DFT results

PBEsol ΔSCF on r²SCAN+rVV10 geometries gives an O atom (bonded to Ru, and to Ni of the surface) of intact adsorbed RuO4 on pristine NiSi(010) in the Pnma setting with b as the smallest lattice parameter (coverage 0.89 per nm²) (remark: not checked against measurements; the thin slab distorts; the surface is metastable, as it has a lower form; partly dissociated, with a bond stretched by over 18%; at best metastable, as a reacted form is lower) an O 1s binding energy shift relative to O bonded to Ru in gas-phase RuO4 (work function of the adsorbate-free surface added) of -5.19 eV. r²SCAN ΔSCF on HSE06 geometries gives an O atom (bonded to 3 Al at 1.78 to 1.85 Å; 2.5 Å from the defect's centre; 0.7 Å into the amorphous Al2O3 from the interface) at interstitial H (charge -1; 0.3 Å into the amorphous SiO2 from the interface) in a stack of a-Al2O3/a-SiO2 stack (remark: atoms' shifts narrowly missed their lab check; one small model of the interface; includes a wider rearrangement of the stack; atoms move off their sites) an O 1s BE shift (reference: mean peak position inside the amorphous Al2O3, defect absent) of -0.74 eV. r²SCAN ΔSCF predicts that Zn on Ti's site in tetragonal SrTiO3 (space group I4/mcm) (charge -2, atom: O with 1 Ti at 1.83 Å, 1 Zn at 2.05 Å and 4 Sr at 2.59 to 2.88 Å, 2.0 Å from the defect) (remark: such values missed their lab check) has an oxygen 1s core-electron binding energy minus its value at the same site in the defect-free lattice of -0.14 eV, an O 1s BE shift referenced to the mean over O sites in the pristine host of -0.15 eV, an initial-state component of the oxygen 1s XPS chemical shift, referenced to the same crystallographic site in the defect-free host of -0.19 eV and a final-state relaxation contribution to the O 1s BE shift from the perfect-lattice value at the same site of 0.05 eV. LAK ΔSCF on r²SCAN geometries predicts that an O atom (neighbours In at 2.00 Å (which has 6 O), In at 2.09 Å (5 O), In at 2.10 Å (6 O); 3.38 Å from the defect) at an O vacancy holding one H (charge +1; as H on metal; the missing O was bonded to 2 In and 2 Zn; nearest metals In at 1.9 Å, Zn at 1.9 Å, In at 2.4 Å, Zn at 2.4 Å and Zn at 3.7 Å) in amorphous In-Ga-Zn oxide (In:Ga:Zn = 2:1:3) (remark: not checked against measurements; a learned potential made the glass; without the cell's charged background, about 0.2 eV higher per unit of positive charge) has an oxygen 1s core-level binding energy minus its mean value in the film without defects of -0.55 eV.